Calculated properties

Ga₃Al₃P₄As₂ (space group P3m1), v_Al⁰ center (site 3 of 3), 48-atom supercell, elemental reference states by SCAN (remark: doubtful: it includes the strain energy of another functional's geometry) => E_form 4.2 eV
RhIn₂ (space group I4/mcm), In_Rh⁰ center, 24-atom supercell, Rh-rich conditions by PET-MAD-S 1.6 (machine-learned potential) (remark: doubtful) => E_form 3.0 eV
InBi (space group I4/m), v_Bi⁰ center, 24-atom supercell, In-rich conditions by r2SCAN meta-GGA => E_form 0.6 eV
Ti4Ir7Ge6 (space group Im-3m), neutral Ge-on-Ir antisite (6-fold site), 34-atom cell, from the pure elements by AM05 (remark: doubtful: it includes the strain energy of another functional's geometry) => E_form 4.5 eV